Computed values

## orthorhombic MgGeN2 (space group Pna21), Be substituting for Ge, 1 in 8
DFT-r2SCAN results
substitution energy: 2.96 eV

## SnB2O3F2 (space group P31m), Li_Sn, 1 out of 8
r2SCAN+rVV10 results
substitution energy: 0.04 eV

## HfTiGe4 (space group C2/m), Ta substituting for Ti, 1 in 6
DFT-PBEsol results
substitution energy: 0.30 eV

## Hf2ZrSeTe5 (space group P3m1), Nb_Hf (next to 6 Te), 1 out of 8
PET-OMAD-S (machine-learned potential) results
remark: doubtful: it includes the strain energy of another functional's geometry
substitution energy: 1.36 eV

## In6P2AsSb3 (space group Pm), Te substituting for Sb (site 3 of 3), 1 in 6
DFT (LDA) results
remark: doubtful: it includes the strain energy of another functional's geometry
substitution energy: -0.05 eV

## L12 NbRu3 (space group Pm-3m), Sc substituting for Nb, 1 in 8
DFT (LDA) results
remark: doubtful: it includes the strain energy of another functional's geometry
substitution energy: 0.35 eV

## Mo3GaSe3 (space group P63/m), Al_Ga, 1 out of 4
DFT-HSE06 results
remark: doubtful: it includes the strain energy of another functional's geometry
substitution energy: 0.69 eV

## Zr6PtSb2 (space group P31m), As_Sb, 1 out of 12
DFT-PBEsol results
substitution energy: -0.52 eV